Computed values

Compound, Symmetry, Case, Theory, Remark, Result
(101̄1)-oriented CoCu surface, No. 166, thickness t = 8.5 Å, r2SCAN meta-GGA, -, density of states N(E) averaged over approximately EF ± 0.2 eV 0.599 states/eV per atom; DOS spin polarization near EF -50.18 %; max. atomic spin moment ms 1.976 μB
Sc2Ni6B, Fm-3m, "(111) surface, 13.0 Å film", r2SCAN meta-GGA, -, density of states N(E) averaged over approximately EF ± 0.2 eV 0.426 states/eV per atom
(101̄1)-oriented 4H-Ag surface, No. 194, thickness t = 4.2 Å, DFT (PBEsol), -, density of states N(E) averaged over approximately EF ± 0.2 eV 0.294 states/eV per atom
(100)-oriented LaAuN surface, No. 129, thickness t = 9.1 Å, r2SCAN meta-GGA, -, density of states N(E) averaged over approximately EF ± 0.2 eV 0.213 states/eV per atom
Mo2ReSe6, Cm, "sheet, 2 layers", WC, -, density of states N(E) averaged over approximately EF ± 0.2 eV 0.487 states/eV per atom
(010)-oriented TaV₅C₆ surface, No. 12, thickness t = 13.3 Å, r2SCAN meta-GGA, -, density of states N(E) averaged over approximately EF ± 0.2 eV 0.512 states/eV per atom
TiAu9, C2/m, "(010) surface, 6.0 Å film", HSE06 hybrid DFT, -, density of states N(E) averaged over approximately EF ± 0.2 eV 0.349 states/eV per atom
(001)-oriented FeIr₂Ni₈ surface, No. 12, thickness t = 10.9 Å, HISS, "doubtful: the run may have ended in a false, metastable or unconverged electronic or spin state", density of states N(E) averaged over approximately EF ± 0.2 eV 0.179 states/eV per atom; DOS spin polarization near EF 18.10 %
Mg₃La₃AuIn₂, No. 189, -, HSE03, -, density of states N(E) averaged over approximately EF ± 0.2 eV 0.700 states/eV per atom
(001)-oriented CaPd₄P₂ surface, No. 136, thickness t = 3.7 Å, r2SCAN meta-GGA, -, density of states N(E) averaged over approximately EF ± 0.2 eV 0.415 states/eV per atom
La₂RhSn₄, No. 38, -, r2SCAN meta-GGA, -, density of states N(E) averaged over approximately EF ± 0.2 eV 0.502 states/eV per atom
Ta4W, I4/m, "(100) surface, 3.6 Å film", DFT (PBEsol), -, density of states N(E) averaged over approximately EF ± 0.2 eV 1.263 states/eV per atom
Ti3WAl2C2, P3m1, "(11-20) surface, 6.0 Å film", HSE03, -, density of states N(E) averaged over approximately EF ± 0.2 eV 0.442 states/eV per atom
(110)-oriented Hf₄CoAg surface, No. 123, thickness t = 8.9 Å, HSE06 hybrid DFT, -, density of states N(E) averaged over approximately EF ± 0.2 eV 0.528 states/eV per atom; DOS spin polarization near EF -1.78 %; max. atomic spin moment ms 1.658 μB
Mg4Y5Zn, P4/mmm, -, r2SCAN+SOC, -, density of states N(E) averaged over approximately EF ± 0.2 eV 1.084 states/eV per atom
(001)-oriented Ti₈Zn surface, No. 139, thickness t = 5.9 Å, r2SCAN meta-GGA, -, density of states N(E) averaged over approximately EF ± 0.2 eV 1.460 states/eV per atom
(001)-oriented FeCo₃Ge surface, No. 63, thickness t = 5.9 Å, r2SCAN+rVV10, -, density of states N(E) averaged over approximately EF ± 0.2 eV 0.606 states/eV per atom; DOS spin polarization near EF -41.35 %; max. atomic spin moment ms 3.180 μB
(101)-oriented HfTa₄Nb₅ surface, No. 123, thickness t = 12.9 Å, vdW-DF3-opt1, -, density of states N(E) averaged over approximately EF ± 0.2 eV 1.268 states/eV per atom
(100)-oriented V₄WRu surface, No. 65, thickness t = 8.4 Å, DFT (PBEsol), -, density of states N(E) averaged over approximately EF ± 0.2 eV 0.905 states/eV per atom
Ti₂CSb, No. 166, -, r2SCAN+rVV10, -, density of states N(E) averaged over approximately EF ± 0.2 eV 0.810 states/eV per atom; avg. Fermi velocity vF 3.947 10⁵ m/s
MgTaPt2, P4/mmm, "(110) surface, 12.1 Å film", DFT (PBEsol), -, density of states N(E) averaged over approximately EF ± 0.2 eV 0.613 states/eV per atom
MgAuZn2, I-4m2, -, r2SCAN meta-GGA, -, density of states N(E) averaged over approximately EF ± 0.2 eV 0.231 states/eV per atom; avg. Fermi velocity vF 11.43 10⁵ m/s
Y6AlTe2, P-62m, "(10-10) surface, 21.3 Å film", HSE06 hybrid DFT, -, density of states N(E) averaged over approximately EF ± 0.2 eV 0.790 states/eV per atom
Ta4MoCr, P4/mmm, -, r2SCAN meta-GGA, -, density of states N(E) averaged over approximately EF ± 0.2 eV 1.011 states/eV per atom